Computed values

[DFT-LDA] tetragonal S2 Se1 Te2 Zn5 in I-4m2, #119: m_h* (harmonic average over directions) = 0.267 m₀, shear modulus (VRH average) = 26.57 GPa, E_VRH = 71.61 GPa, C11 = 122.1 GPa, C12 = 45.92 GPa
[DFT (PBEsol)] β-germanium nitride in P6_3/m, #176, +2% biaxial strain in the (0001) plane (remark: doubtful): m_h* (harmonic average over directions) = 2.748 m₀
[rev-vdW-DF2] monoclinic Al1 B1 N2 in Cm, #8, at 12 GPa (remark: doubtful): m_h* (harmonic average over directions) = 1.012 m₀
[WC] orthorhombic Al5 As1 P4 in Imm2, #44: m_h* (harmonic average over directions) = 0.436 m₀
[r2SCAN meta-GGA] monoclinic barium strontium indium oxide BaSrIn2O5 in Cc, #9, +1.5% uniaxial strain along [100] (remark: doubtful): m_h* (harmonic average over directions) = 0.712 m₀
[WC] trigonal barium strontium titanium oxide Ba2SrTi3O9 in P3m1, #156: m_h* (harmonic average over directions) = 1.391 m₀
[DFT (PBE)] trigonal yttrium lutetium aluminum oxide YLuAl2O6 in P-3m1, #164, -0.8% biaxial strain in the (10-10) plane: m_h* (harmonic average over directions) = 1.235 m₀, total energy per atom referenced to zero strain = 1.296 meV atom⁻¹, average in-plane stress (tensile positive) = -2.253 GPa
[DFT-LDA] tetragonal rubidium hexachlorostannate (Rb2SnCl6) in P4/mnc, #128 (remark: doubtful): m_h* (harmonic average over directions) = 1.749 m₀